First-principles data

Al2GaInSb4 (space group Cm) by PBEsol => volume 30.3 A^3/atom
As2In6SSe3 (space group C2) by PBEsol => volume 23.2 A^3/atom
AgBiCl6Fr2 (space group Fm-3m) by PET-MAD-S 1.6 (machine-learned potential) => aggregate compressional wave velocity V_P 2.965 km s⁻¹, aggregate shear-wave velocity V_S 1.522 km s⁻¹, Debye temperature Θ_D from the average sound velocity 160.7 K
AgCl3Mg (space group R-3) by r2SCAN+D3(BJ)-ATM (remark: doubtful) => hole effective mass (harmonic mean over directions) 2.280 m_e
CaMo2O8Sr (space group I-4) by HSE06 (remark: doubtful: it includes the strain energy of another functional's geometry) => E_mix (ref. SrMoO4 and CaMoO4, both I41/a) 7.433 meV atom⁻¹
LuRbSe2 (space group R-3m) by PBEsol (remark: without LO-TO splitting) => ω_max(Γ) 173 1/cm
SrRu2SiP (space group I4mm) by HISS => volume 17.7 A^3/atom
AlVO4 (space group F-43m), -1% biaxial strain in the (001) plane by PBEsol => calculated VBM–CBM gap 3.36 eV
Li2NaS6Se3 (space group Imm2) by HSE06 => volume 22.1 A^3/atom
BaGa2Sn2Sr (space group P4mm) by r2SCAN+SOC => average DOS within approximately ±0.2 eV of the Fermi level 0.538 states/eV per atom
AlCuHfZn (space group F-43m) by HSE06 => formation energy -0.18 eV/atom
BaGa3In (space group I4mm) by r2SCAN => formation energy -0.48 eV/atom
Al2BeSeTe3 (space group P1), under uniaxial strain of +3% in the [100] direction by PBEsol => low-frequency dielectric constant 10.2
TiNiPtAl (space group F-43m) by PBEsol => bulk modulus B 193 GPa
AgCu7 (space group P4/mmm) by HSE06 (remark: without LO-TO splitting) => ω_max(Γ) 229 1/cm
V2Ni4Al3Ga3 (space group I4/mmm) by PBEsol => average DOS within approximately ±0.4 eV of the Fermi level 0.522 states/eV per atom, G_VRH 73.10 GPa, E_VRH 191.7 GPa, maximum zone-centre vibrational frequency of the computational cell 338.6 1/cm, E_mix (ref. VNi2Al3 and VNi2Ga3, both P4/mmm) -7.642 meV atom⁻¹, Voigt-Reuss-Hill Poisson ratio ν_VRH 0.312
Cl2H4O2V (space group C2/m) by PBEsol+DMFT (remark: not the ground state) => maximum long-time d-shell magnetic moment in the paramagnetic phase 2.959 Bohr magnetons, max. instantaneous d moment 3.033 Bohr magnetons
As3GeHf2 (space group P-4m2) by r2SCAN => volume 18.6 A^3/atom
As4Ga4InP (space group R3m), ε_biax = +1.5% in the (0001) plane, all other strains zero by GFN1-xTB (tight binding) => strain energy 4.542 meV atom⁻¹, mean biaxial stress (tension positive) 1.952 GPa
Al4AsP3 (space group P3m1) by LDA => formation energy -0.56 eV/atom
Hg4SSe2Te (space group Cm) by PBEsol => formation energy -0.17 eV/atom
AuNi2Pb (space group Fm-3m) by BEEF-vdW => bulk modulus B 104 GPa
strontium dioxide (SrO2) (space group Immm), P = 2.5 GPa by optB88-vdW => calculated VBM–CBM gap 1.93 eV
ordered Cd0.75Zn0.25Se (space group P3m1) by evGW0@r2SCAN => calculated smallest direct gap 1.688 eV